Simulation summary

## low-density amorphous InGaZnO₄ (5.53 g/cm³), O atom (bonded to 3 Ga; 2.83 Å from the defect) at an O vacancy (charge 0; the missing O was bonded to 1 In, 1 Ga and 1 Zn; nearest metals Zn at 2.2 Å, In at 2.2 Å, Ga at 2.6 Å, Zn at 3.2 Å and Zn at 3.3 Å)
LAK on r²SCAN geometries results
remark: such values missed their lab check; a learned potential made the glass; it may ionize in a larger cell; the sign means little, as η is near 1
¹⁷O NMR quadrupolar coupling parameter C_Q: -3.35 MHz